{"formula": "a-SiN:H ([H] = 20 at.%, cell composition Si44N62H26)", "case": "one NH3 molecule, at one cell's lowest site, centred 1.89 Å from the nearest atom of the undisturbed glass, closest contact H to N 1.78 Å, at rest", "xc": "r²SCAN+rVV10", "remark": "the glass is a bond-switching model; for the intact gas, which may also react with the glass", "q_Bader(molecule) [e]": -0.05, "largest bond distance within the molecule [Å]": 1.047, "max. atomic displ. (host atoms) [Å]": 0.69, "deformation energy of the glass [eV]": 1.01}
{"formula": "organosilicate glass (SiCOH) with one methyl group to three Si (modelled as Si30C10O55H30)", "case": "one HCl molecule, at one cell's bottleneck, centred 1.02 Å from the nearest atom of the undisturbed glass, closest contact H to O 1.89 Å, at the transition state", "xc": "r²SCAN+rVV10", "remark": "the glass is a bond-switching model", "q_Bader(molecule) [e]": -0.01, "length of the intramolecular bond (r_intra) [Å]": 1.297, "max. atomic displ. (host atoms) [Å]": 2.75, "deformation energy of the glass [eV]": 0.63}
{"formula": "BPSG oxide with atomic ratios B/Si = 3/14 and P/Si = 2/14 (simulation cell Si28B6P4O75)", "case": "one Cl2 molecule, at one cell's lowest site, centred 2.94 Å from the nearest atom of the undisturbed glass, closest contact Cl to O 2.81 Å, at rest", "xc": "r²SCAN+rVV10", "remark": "the glass is a bond-switching model", "q_Bader(molecule) [e]": -0.02, "length of the intramolecular bond (r_intra) [Å]": 1.995, "max. atomic displ. (host atoms) [Å]": 0.15, "deformation energy of the glass [eV]": 0.06}
{"formula": "organosilicate glass (SiCOH) with CH2 as a quarter of its bridges (modelled as Si32C16O48H32)", "case": "one triplet O2 molecule, at one cell's bottleneck, in a ring of 7 Si, 1 C and 6 O atoms, centred 2.02 Å from the nearest atom of the undisturbed glass, closest contact O to H 2.19 Å, at the transition state", "xc": "r²SCAN+rVV10", "remark": "the glass is a bond-switching model; the search can miss sites where the gas takes an electron or reacts", "q_Bader(molecule) [e]": -0.04, "fraction of the free-molecule spin retained on the molecule": 0.98, "length of the intramolecular bond (r_intra) [Å]": 1.224, "max. atomic displ. (host atoms) [Å]": 0.56, "deformation energy of the glass [eV]": 0.42}
{"formula": "SiO2 glass of ordinary density modelled by the bond-switching method", "case": "one H2O molecule, at one cell's lowest site, centred 2.62 Å from the nearest atom of the undisturbed glass, closest contact H to O 2.00 Å, at rest", "xc": "r²SCAN+rVV10", "remark": "the glass is a bond-switching model", "q_Bader(molecule) [e]": -0.02, "largest bond distance within the molecule [Å]": 0.970, "max. atomic displ. (host atoms) [Å]": 0.22, "deformation energy of the glass [eV]": 0.09}
{"formula": "Si4O5N2 (amorphous)", "case": "one CO molecule, at one cell's lowest site, centred 2.86 Å from the nearest atom of the undisturbed glass, closest contact C to O 2.70 Å, at rest", "xc": "r²SCAN+rVV10", "remark": "a learned potential made the glass; for the intact gas, which may also react with the glass", "q_Bader(molecule) [e]": -0.02, "length of the intramolecular bond (r_intra) [Å]": 1.139, "max. atomic displ. (host atoms) [Å]": 0.08, "deformation energy of the glass [eV]": 0.03}
{"formula": "Si2N2O (amorphous)", "case": "one H2O molecule, at one cell's lowest site, centred 2.35 Å from the nearest atom of the undisturbed glass, closest contact H to O 1.79 Å, at rest", "xc": "r²SCAN+rVV10", "remark": "a learned potential made the glass; for the intact gas, which may also react with the glass", "q_Bader(molecule) [e]": -0.04, "largest bond distance within the molecule [Å]": 0.987, "max. atomic displ. (host atoms) [Å]": 0.25, "deformation energy of the glass [eV]": 0.67}
{"formula": "amorphous SiOCN with 11 at.% H (Si40O40N18C10H14 model)", "case": "one NO molecule, at one cell's lowest site, centred 2.69 Å from the nearest atom of the undisturbed glass, closest contact N to H 2.44 Å, at rest", "xc": "r²SCAN+rVV10", "remark": "the glass is a bond-switching model; the search can miss sites where the gas takes an electron or reacts", "q_Bader(molecule) [e]": -0.03, "fraction of the free-molecule spin retained on the molecule": 0.99, "length of the intramolecular bond (r_intra) [Å]": 1.164, "max. atomic displ. (host atoms) [Å]": 0.05, "deformation energy of the glass [eV]": 0.00}
{"formula": "organosilica glass (SiCOH) with Si:CH3 = 3:2 (model composition Si27C18O45H54)", "case": "one N2 molecule, at one cell's bottleneck, centred 2.03 Å from the nearest atom of the undisturbed glass, closest contact N to H 2.57 Å, at the transition state", "xc": "r²SCAN+rVV10", "remark": "the glass is a bond-switching model; what the saddle joins is unconfirmed; one of the path's saddles is unconfirmed, so the barrier may be too low; the top is approximate, as no saddle converged", "q_Bader(molecule) [e]": -0.02, "length of the intramolecular bond (r_intra) [Å]": 1.112, "max. atomic displ. (host atoms) [Å]": 1.05, "deformation energy of the glass [eV]": 0.17}
{"formula": "PSG with a 1:8 P:Si atomic ratio (modeled as Si32P4O74)", "case": "one triplet O2 molecule, at one cell's lowest site, centred 3.27 Å from the nearest atom of the undisturbed glass, closest contact O to O 3.20 Å, at rest", "xc": "r²SCAN+rVV10", "remark": "the glass is a bond-switching model; the search can miss sites where the gas takes an electron or reacts", "q_Bader(molecule) [e]": -0.01, "fraction of the free-molecule spin retained on the molecule": 1, "length of the intramolecular bond (r_intra) [Å]": 1.225, "max. atomic displ. (host atoms) [Å]": 0.01, "deformation energy of the glass [eV]": 0.00}
{"formula": "hydrogenated amorphous silicon, with 10% H (modelled as H12Si108)", "case": "one HCl molecule, at one cell's lowest site, centred 2.52 Å from the nearest atom of the undisturbed glass, closest contact H to Si 2.49 Å, at rest", "xc": "r²SCAN+rVV10", "remark": "a learned potential made the glass; for the intact gas, which may also react with the glass", "q_Bader(molecule) [e]": -0.08, "length of the intramolecular bond (r_intra) [Å]": 1.317, "max. atomic displ. (host atoms) [Å]": 0.40, "deformation energy of the glass [eV]": 0.07}
{"formula": "TiO2 (amorphous)", "case": "one H2 molecule, at one cell's lowest site, centred 2.57 Å from the nearest atom of the undisturbed glass, closest contact H to O 2.33 Å, at rest", "xc": "r²SCAN+rVV10", "remark": "a learned potential made the glass", "q_Bader(molecule) [e]": 0.00, "length of the intramolecular bond (r_intra) [Å]": 0.745, "max. atomic displ. (host atoms) [Å]": 0.11, "deformation energy of the glass [eV]": 0.02}
{"formula": "hydrogenated amorphous silicon carbonitride (SiCN:H) with 21% H (modelled as Si46N32C26H28)", "case": "one NH3 molecule, at one cell's lowest site, centred 0.46 Å from the nearest atom of the undisturbed glass, closest contact H to N 1.43 Å, at rest", "xc": "r²SCAN+rVV10", "remark": "the glass is a bond-switching model; bonds of the glass change; for the intact gas, which may also react with the glass; counted from a lower form of the glass", "q_Bader(molecule) [e]": -0.13, "largest bond distance within the molecule [Å]": 1.139, "max. atomic displ. (host atoms) [Å]": 2.61, "deformation energy of the glass [eV]": 1.41}
{"formula": "amorphous SiOC (9 at.% C, no H, modeled as Si42C10O64)", "case": "one CO2 molecule, at one cell's lowest site, centred 2.86 Å from the nearest atom of the undisturbed glass, closest contact C to O 2.86 Å, at rest", "xc": "r²SCAN+rVV10", "remark": "the glass is a bond-switching model; for the intact gas, which may also react with the glass", "q_Bader(molecule) [e]": -0.01, "largest bond distance within the molecule [Å]": 1.170, "max. atomic displ. (host atoms) [Å]": 0.02, "deformation energy of the glass [eV]": 0.01}
{"formula": "fluorinated silica glass (SiOF) at 7 at.% F (simulated as Si36F8O68)", "case": "one HCl molecule, at one cell's lowest site, centred 2.9 Å from the nearest atom of the undisturbed glass, closest contact H to F 2.32 Å, at rest", "xc": "r²SCAN+rVV10", "remark": "the glass is a bond-switching model", "q_Bader(molecule) [e]": 0.02, "length of the intramolecular bond (r_intra) [Å]": 1.284, "max. atomic displ. (host atoms) [Å]": 0.16, "deformation energy of the glass [eV]": 0.03}
{"formula": "a-SiO2 with OH:Si = 1:6 (Si36O75H6 cell)", "case": "one N2 molecule, at one cell's lowest site, centred 3.21 Å from the nearest atom of the undisturbed glass, closest contact N to O 3.01 Å, at rest", "xc": "r²SCAN+rVV10", "remark": "the glass is a bond-switching model", "q_Bader(molecule) [e]": 0.00, "length of the intramolecular bond (r_intra) [Å]": 1.112, "max. atomic displ. (host atoms) [Å]": 0.03, "deformation energy of the glass [eV]": 0.00}
{"formula": "Si36N22C28H54 model of a-SiCN:H at 39 at% H", "case": "one H2O molecule, at one cell's bottleneck, centred 2 Å from the nearest atom of the undisturbed glass, closest contact H to H 1.92 Å, at the transition state", "xc": "r²SCAN+rVV10", "remark": "the glass is a bond-switching model; for the intact gas, which may also react with the glass", "q_Bader(molecule) [e]": -0.03, "largest bond distance within the molecule [Å]": 0.968, "max. atomic displ. (host atoms) [Å]": 0.29, "deformation energy of the glass [eV]": 0.08}
{"formula": "a-SiC:H with 42 at.% H (modeled as Si40C44H60)", "case": "one CO molecule, at one cell's lowest site, centred 2.28 Å from the nearest atom of the undisturbed glass, closest contact C to H 2.24 Å, at rest", "xc": "r²SCAN+rVV10", "remark": "the glass is a bond-switching model; for the intact gas, which may also react with the glass", "q_Bader(molecule) [e]": -0.07, "length of the intramolecular bond (r_intra) [Å]": 1.140, "max. atomic displ. (host atoms) [Å]": 0.12, "deformation energy of the glass [eV]": 0.04}
{"formula": "amorphous HfSiO4", "case": "one H2O molecule, at one cell's lowest site, centred 2.01 Å from the nearest atom of the undisturbed glass, closest contact H to O 1.41 Å, at rest", "xc": "r²SCAN+rVV10", "remark": "a learned potential made the glass; bonds of the glass change; for the intact gas, which may also react with the glass", "q_Bader(molecule) [e]": 0.00, "largest bond distance within the molecule [Å]": 1.040, "max. atomic displ. (host atoms) [Å]": 1.17, "deformation energy of the glass [eV]": 0.79}
{"formula": "non-crystalline sp² BN", "case": "one H2 molecule, at one cell's bottleneck, in a ring of 7 B and 7 N atoms, centred 1.66 Å from the nearest atom of the undisturbed glass, closest contact H to N 1.98 Å, at the transition state", "xc": "r²SCAN+rVV10", "remark": "the glass is a bond-switching model; bonds of the glass change; for the intact gas, which may also react with the glass", "q_Bader(molecule) [e]": -0.03, "length of the intramolecular bond (r_intra) [Å]": 0.741, "max. atomic displ. (host atoms) [Å]": 0.67, "deformation energy of the glass [eV]": 0.66}
{"formula": "hydrogen-containing amorphous carbon (36 at.% H, cell formula C96H54)", "case": "one CO2 molecule, at one cell's bottleneck, centred 1.79 Å from the nearest atom of the undisturbed glass, closest contact O to H 1.90 Å, at the transition state", "xc": "r²SCAN+rVV10", "remark": "the glass is a bond-switching model; for the intact gas, which may also react with the glass", "q_Bader(molecule) [e]": -0.07, "largest bond distance within the molecule [Å]": 1.169, "max. atomic displ. (host atoms) [Å]": 0.31, "deformation energy of the glass [eV]": 0.36}
{"formula": "Al3O3N (amorphous)", "case": "one H2 molecule, at one cell's bottleneck, in a ring of 4 Al and 4 O atoms, centred 1.89 Å from the nearest atom of the undisturbed glass, closest contact H to O 1.96 Å, at the transition state", "xc": "r²SCAN+rVV10", "remark": "a learned potential made the glass; bonds of the glass change; for the intact gas, which may also react with the glass", "q_Bader(molecule) [e]": -0.07, "length of the intramolecular bond (r_intra) [Å]": 0.740, "max. atomic displ. (host atoms) [Å]": 0.38, "deformation energy of the glass [eV]": 0.59}
{"formula": "amorphous SiBCN with 8 at.% H (Si28B24N54C8H10 model)", "case": "one HF molecule, at one cell's lowest site, centred 2.58 Å from the nearest atom of the undisturbed glass, closest contact H to N 1.60 Å, at rest", "xc": "r²SCAN+rVV10", "remark": "the glass is a bond-switching model; for the intact gas, which may also react with the glass", "q_Bader(molecule) [e]": -0.10, "length of the intramolecular bond (r_intra) [Å]": 0.993, "max. atomic displ. (host atoms) [Å]": 0.15, "deformation energy of the glass [eV]": 0.07}
{"formula": "amorphous HfO2", "case": "one H2 molecule, at one cell's bottleneck, in a ring of 4 Hf and 4 O atoms, centred 1.8 Å from the nearest atom of the undisturbed glass, closest contact H to O 1.74 Å, at the transition state", "xc": "r²SCAN+rVV10", "remark": "a learned potential made the glass; for the intact gas, which may also react with the glass", "q_Bader(molecule) [e]": -0.04, "length of the intramolecular bond (r_intra) [Å]": 0.769, "max. atomic displ. (host atoms) [Å]": 0.38, "deformation energy of the glass [eV]": 0.50}
{"formula": "low-k organosilicate glass (SiCOH) with a 1:1 CH3:Si ratio (Si22C22O33H66 supercell)", "case": "one NH3 molecule, at one cell's bottleneck, centred 1.51 Å from the nearest atom of the undisturbed glass, closest contact H to H 2.10 Å, at the transition state", "xc": "r²SCAN+rVV10", "remark": "the glass is a bond-switching model; one of the path's saddles is unconfirmed, so the barrier may be too low", "q_Bader(molecule) [e]": 0.01, "largest bond distance within the molecule [Å]": 1.019, "max. atomic displ. (host atoms) [Å]": 1.79, "deformation energy of the glass [eV]": 0.22}
{"formula": "BSG (Si30B8O72, B:Si = 4:15)", "case": "one H2 molecule, at one cell's bottleneck, in a ring of 7 Si and 7 O atoms, centred 2.06 Å from the nearest atom of the undisturbed glass, closest contact H to O 2.16 Å, at the transition state", "xc": "r²SCAN+rVV10", "remark": "the glass is a bond-switching model", "q_Bader(molecule) [e]": 0.00, "length of the intramolecular bond (r_intra) [Å]": 0.741, "max. atomic displ. (host atoms) [Å]": 0.51, "deformation energy of the glass [eV]": 0.20}